At the PET-OMat-S (machine-learned potential) level, Ti5Ta (Amm2) (remark: without LO-TO splitting) shows a highest Γ-point phonon frequency of 223 1/cm.
At the r²SCAN level, Hf4BP3 (Pm-3m, #221) (at p = 3 GPa) shows an average DOS within approximately ±0.2 eV of the Fermi level of 0.318 states/eV per atom.
At the HSE06+D3(BJ) level, C8H18N2O4 (C2/m, #12) (at p = 2 GPa) shows a theoretical smallest valence-to-conduction band gap at the same k-point of 6.826 eV.
Experimentally, MnTe (NiAs type, P63/mmc) has an ordered moment of 5 μB (for Mn). According to r²SCAN, manganese telluride (MnTe) (I4/m, #87) has an average DOS within approximately ±0.2 eV of the Fermi level of 0.322 states/eV per atom, an electron spin polarization in an energy window around EF of 80.24 % and a highest spin moment of any atom of 4.405 μ_B.
According to r2SCAN+D3(BJ), SBr3 (Cm) has an atomic volume of 29.7 Å3/atom.
According to HSEsol, ReSTe (F-43m, #216) has a theoretical VBM–CBM gap of 0.49 eV.
At the DD-RSH-CAM level, VNO5 (P4/nmm, #129) shows a theoretical smallest valence-to-conduction band gap at the same k-point of 4.589 eV and a median photon energy hν for optical transitions of 8.810 eV.
At the LDA level, RuMoNb2 (P4/mmm, #123) shows an average DOS within approximately ±0.2 eV of the Fermi level of 0.503 states/eV per atom.
According to MACE-MPA-0 (machine-learned potential), Hf2FeGe (Cmcm) has a Voigt–Reuss–Hill shear modulus of 64.61 GPa, an E_VRH of 166.0 GPa, a Poisson's ratio from the Hill-averaged bulk and shear moduli of 0.285, a longitudinal sound speed in the polycrystalline material of 4.227 km/s, a transverse elastic wave velocity in the polycrystal of 2.319 km/s and a Debye temperature derived from elastic moduli of 300.7 K.
According to GGA-PBEsol, AgCo2 (I4/mmm, #139) has a formation energy per atom of 0.27 eV/atom.
According to MACE-MPA-0 (machine-learned potential), Cr2MoGe (Ama2, #40) has an atomic volume of 13.3 Å3/atom.
At the HSE06 level, KNbO3 (Pm-3m) (at 4 GPa) shows an electron band mass of 0.40 m_e.
According to v2-sregTM, CuPbF6 (P-3) has a total magnetic moment per atom of 0.16 μB per atom.
As measured, Cu2HgSnSe4 (I-42m) has a band gap of 0.17 eV (stannite, 300 K, direct). At the r2SCAN0 level, stannite Cu2HgSnSe4 (I-42m) shows a theoretical VBM–CBM gap of 1.02 eV.
At the HSE06 level, Sn3Ru4Mn (I4/mmm, #139) shows a formation energy per atom of -0.30 eV/atom.
According to HISS, C2H5N3O3 (Cc, #9) (at p = 3 GPa) (remark: doubtful) has a direction-averaged hole mass mh (harmonic mean) of 3.365 m_e.
According to r2SCAN+D3(BJ), C13H16Ru (P-1) (at 8 GPa) (remark: without LO-TO splitting) has a highest Γ-point phonon frequency of 3292 1/cm.
According to vdW-DF-cx, Au2Lu (P6/mmm, #191) (+3.6% [0001] uniaxial strain, lateral dimensions fixed) (remark: doubtful) has an energy difference ΔE with respect to the unstrained lattice of 11.60 meV per atom.
At the GGA-PBEsol level, ScRb2SbS4 (P2/m, #10) shows a formation energy per atom of -1.24 eV/atom.
At the HSE06 level, Co2MnMg (R-3m, #166) (remark: doubtful) shows an atomic volume of 15.5 Å3/atom.
At the PBEsol+DMFT level, PtCo7Nb3Ti (R3m, #160) shows a maximum long-time d-shell magnetic moment in the paramagnetic phase of 0.251 μ_B, a largest unscreened (instantaneous) d-shell local moment of 1.759 μ_B and a mass enhancement factor of 1.376.
According to SevenNet-l3i5 (machine-learned potential), Ni2RhCo7 (P3m1, #156) has an incompressibility of 205 GPa.
At the GGA-PBEsol level, SnRuLa (P4/nmm, #129) shows a lowest optical phonon frequency at Γ (imaginary shown as negative) of 73.65 1/cm.
At the r2SCAN+rVV10 level, Pd2CoTi2Si4 (P-3m1, #164) shows an atomic volume of 15.3 Å3/atom.
According to GGA-PBEsol, Re2Sc2BC2 (P1, #1) has a theoretical VBM–CBM gap of 0.00 eV.
At the HSE06 level, Nb10Si7 (P-31m, #162) shows a theoretical VBM–CBM gap of 0.00 eV.
At the HSE06 level, Li2SrSiTe4 (I222, #23) shows a theoretical VBM–CBM gap of 1.33 eV.
According to DD-r2SCANH, UBa2Na2O2S4 (P-1, #2) has a theoretical smallest valence-to-conduction band gap at the same k-point of 3.359 eV.
According to GGA-PBEsol, In2Se (C2/m) (-2.4% biaxial strain in the (100) plane) has an atomic volume of 26.1 Å3/atom.
At the LDA level, HT-PtTiGe (Pnma, #62) shows an average DOS within approximately ±0.4 eV of the Fermi level of 0.487 states/eV per atom.
In the lab, CuAlS2 (chalcopyrite, I-42d) shows a refractive index of 2.4. At the r²SCAN level, copper aluminum disulfide (CuAlS2) (P63/mmc, #194) shows an E_onset (α = 10 μm⁻¹) of 2.874 eV, a 589 nm reflectivity of 23.34 %, a 589 nm refractive index of 2.869, an extinction coefficient at 589 nm of 0.013, a 193 nm refractive index of 2.686 and an extinction coefficient at 193 nm of 1.406.
According to BEEF-vdW, InAg2CuLa4 (R-3m, #166) has a formation energy per atom of -0.31 eV/atom.